First-principles data

Crystal; Space group; System; Functional; Electron work function [eV]
Nb2CS2; R-3m; (0001) surface; r2SCAN meta-GGA; 5.77